1. MgBe2Hg9S6Te6 (Cm): r2SCAN mean distance from Be to its nearest neighbour 2.068 Å, mean distance from Mg to its nearest neighbour 2.406 Å